DFT results

Formula & Space group & System & lab value & Functional & Remark & Result \\
\hline
PbAg2Se2 & I4/mmm & - & - & MS0 & doubtful & m$_e$* 0.10 m_0 \\
KClF$_6$ & R-3, no. 148 & +2.25% uniaxial deformation along [11-20] & - & DFT (PBEsol) & - & lowest zone-center optical phonon frequency (negative if imaginary) 33.56 cm-1; average ε$_∞$ 2.428; static refractive index n(0) averaged over directions 1.558 \\
SnSiGe2 & Pmm2 & - & - & DFT (r2SCAN) & - & lowest zone-center optical phonon frequency (negative if imaginary) 76.04 cm-1; average κ$_L$ at 300 K 44.49 W m-1 K-1; directionally averaged lattice thermal conductivity at 300 K without isotope scattering 49.66 W m-1 K-1 \\
NaH$_2$N & P-42$_1$m, no. 113 & -1.5% biaxial strain parallel to (001) & - & DD-RSH-CAM & - & theoretical smallest direct gap 6.159 eV \\
PtPd6Ag & Fm-3m & on the lattice of PtPd6Cu & - & r2SCAN+SOC & - & N(E) within ~0.2 eV of E$_F$ 1.289 states/eV per atom \\
ordered Mg$_{0.5}$Zn$_{0.5}$O & P4/mmm, no. 123 & -3% uniaxial deformation along [110] & - & DFT (r2SCAN) & - & cell length a 2.972 Å; lattice parameter c 4.277 Å; density ρ 5.354 g cm⁻³; average nearest-neighbor distance 2.058 Å; distance from oxygen to the closest atom in its first coordination shell 2.058 Å; longest O bond length in the first coordination shell 2.144 Å \\
Ba$_4$Mg$_2$PtAuSn$_4$ & Imm2, no. 44 & - & - & PET-OMat-S (machine-learned potential) & - & bulk modulus B 34 GPa \\
CsKBe$_2$Br$_6$ & Cm, no. 8 & - & - & MS1 & - & ΔH$_f$ -1.5 eV atom⁻¹ \\
GaAl$_3$N$_2$P$_2$ & Pm, no. 6 & +4.5% uniaxial deformation along [001] & - & MACE-MPA-0 (machine-learned potential) & - & strain energy per atom 12.33 meV atom⁻¹; uniaxial stress σ (positive in tension) 5.780 GPa \\
NaAg$_2$BiCl$_6$ & R3, no. 146 & - & - & DFT (LDA) & - & m$_e$* 0.93 m_0 \\
Sr$_2$ZnPbTe$_4$ & P2/m, no. 10 & - & - & PET-OMAD-S (machine-learned potential) & without LO-TO splitting & top zone-centre optical mode 146 cm-1 \\
Pd$_3$In$_2$ & I4/mmm, no. 139 & - & - & hybrid DFT (HSE06) & - & theoretical band-gap energy 0.0 eV \\
trigonal Se & P3121 & +1.5% biaxial strain in the (0001) plane & unstrained Se (trigonal selenium, P3121): highest zone-centre phonon = 237 cm⁻¹ (single crystal, A1, Raman) & rev-vdW-DF2 & without LO-TO splitting & top zone-centre optical mode 200 cm-1 \\
ordered Ba$_{0.5}$Sr$_{0.5}$Zn$_2$ & Immm, no. 71 & - & - & DFT (r2SCAN) & - & cell volume per atom 27 Å³/atom \\
Zr$_3$CN$_2$ & Immm, no. 71 & - & - & SCAN & doubtful: it includes the strain energy of another functional's geometry & ΔH$_f$ -1.7 eV atom⁻¹ \\
ordered BeS$_{0.5}$Se$_{0.5}$ & I-42d, no. 122 & - & - & DFT (r2SCAN) & - & theoretical band-gap energy 3.3 eV \\